Simulation summary

We ran r2SCAN+rVV10 with HSE06 band edges on rhombohedral RbNdO2(10-14) on a cubic Ge(111) substrate (remark: 4f levels left out) and found that its valence band offset ΔEv (positive if lower in Ge) is -2.58 eV and its conduction band offset ΔEc (positive if lower in Ge) is 1.54 eV.

We ran r2SCAN+rVV10 with HSE06 band edges on tetragonal InGaAs2(100) [zincblende (110)] on a hexagonal InGaO3(11-20) substrate and found that its valence band offset ΔEv (positive if lower in InGaO3) is 3.07 eV and its conduction band offset ΔEc (positive if lower in InGaO3) is 0.333 eV.

We ran r2SCAN+rVV10 with HSE06 band edges on orthorhombic Zn2SnO4(101) [spinel (111)] on an ilmenite-type CaSnO3(01-12) substrate and found that its valence band offset ΔEv (positive if lower in CaSnO3) is 0.685 eV and its conduction band offset ΔEc (positive if lower in CaSnO3) is -1.30 eV.

We ran r2SCAN+rVV10 with HSE06 band edges on I4/mmm Sr2TiO4(001) on I4/mmm K2HgO2(001) and found that its valence band offset ΔEv (positive if lower in K2HgO2) is 1.01 eV and its conduction band offset ΔEc (positive if lower in K2HgO2) is 1.25 eV.

When tetragonal AlInP2(100) [zincblende (110)] on a trigonal BaMg2As2(0001) substrate is calculated with r2SCAN+rVV10 with HSE06 band edges, the valence band offset ΔEv (positive if lower in BaMg2As2) is -0.179 eV and the conduction band offset ΔEc (positive if lower in BaMg2As2) is 0.434 eV.

When yellow TlI(111) on a cubic Ge(111) substrate, lattice match 4 is calculated with r2SCAN+rVV10 with HSE06 band edges, the valence band offset ΔEv (positive if lower in Ge) is -1.43 eV and the conduction band offset ΔEc (positive if lower in Ge) is 0.147 eV.

When trigonal SrZn2P2(10-11) on a tetragonal CuInS2(101) substrate is calculated with r2SCAN+rVV10 with HSE06 band edges, the valence band offset ΔEv (positive if lower in CuInS2) is 0.935 eV and the conduction band offset ΔEc (positive if lower in CuInS2) is 1.19 eV.

When orthorhombic Ba2ZnSb2(010) on a trigonal CdAs2O6(10-12) substrate, lattice match 2 is calculated with r2SCAN+rVV10 with HSE06 band edges, the valence band offset ΔEv (positive if lower in CdAs2O6) is 3.71 eV and the conduction band offset ΔEc (positive if lower in CdAs2O6) is 0.104 eV.

We ran r2SCAN+rVV10 with HSE06 band edges on hexagonal Na3Sb(10-10) on a trigonal SiO2(10-10) substrate and found that its valence band offset ΔEv (positive if lower in SiO2) is 4.02 eV and its conduction band offset ΔEc (positive if lower in SiO2) is -2.95 eV.

We ran r2SCAN+rVV10 with HSE06 band edges on orthorhombic RuP2(010) on a cubic ZrO2(110) substrate and found that its valence band offset ΔEv (positive if lower in ZrO2) is 2.73 eV and its conduction band offset ΔEc (positive if lower in ZrO2) is -1.22 eV.

We ran r2SCAN+rVV10 with HSE06 band edges on Fm-3m CaS(100) on P4mm PbTiO3(100) and found that its valence band offset ΔEv (positive if lower in PbTiO3) is 0.991 eV and its conduction band offset ΔEc (positive if lower in PbTiO3) is 1.53 eV.

We ran r2SCAN+rVV10 with HSE06 band edges on hexagonal CuI(10-10) on a cubic BaSnO3(100) substrate and found that its valence band offset ΔEv (positive if lower in BaSnO3) is 1.93 eV and its conduction band offset ΔEc (positive if lower in BaSnO3) is 1.93 eV.

When hexagonal CdSe(10-10) on a monoclinic YTaO4(11-1) substrate, lattice match 2 is calculated with r2SCAN+rVV10 with HSE06 band edges, the valence band offset ΔEv (positive if lower in YTaO4) is 2.25 eV and the conduction band offset ΔEc (positive if lower in YTaO4) is -1.93 eV.

We ran r2SCAN+rVV10 with HSE06 band edges on tetragonal Ga2AsP(112) [zincblende (110)] on a cubic CdSe(110) substrate and found that its valence band offset ΔEv (positive if lower in CdSe) is 0.924 eV and its conduction band offset ΔEc (positive if lower in CdSe) is 1.29 eV.

When rhombohedral SrCeN2(10-14) on a tetragonal Ba3SiO5(001) substrate is calculated with r2SCAN+rVV10 with HSE06 band edges, the valence band offset ΔEv (positive if lower in Ba3SiO5) is 1.23 eV and the conduction band offset ΔEc (positive if lower in Ba3SiO5) is -1.74 eV.

When cubic ZnS(110) on a tetragonal SnO2(110) substrate, lattice match 2 is calculated with r2SCAN+rVV10 with HSE06 band edges, the valence band offset ΔEv (positive if lower in SnO2) is 1.36 eV and the conduction band offset ΔEc (positive if lower in SnO2) is 1.91 eV.